Q: What does r²SCAN+U+rVV10 give for Mg3CoCr8F48 in P-1 (remark: the magnetic order is undecided)?
A: The maximum local moment m_max is 3.11 μB, the saturation magnetization is 0.08 T, the modulus of the electron spin polarization P(EF) is 100 % and the ferromagnetic stabilization energy relative to the lowest competing magnetic order is -5 meV per magnetic atom.

Task: estimate the r²SCAN result for NiPt2Zn in Cmmm (remark: the magnetic order is undecided).
Answer: maximum local moment m_max 0.88 μB, saturation magnetization 0.24 T, modulus of the electron spin polarization P(EF) 42 % and ferromagnetic stabilization energy relative to the lowest competing magnetic order 0.0 meV per magnetic atom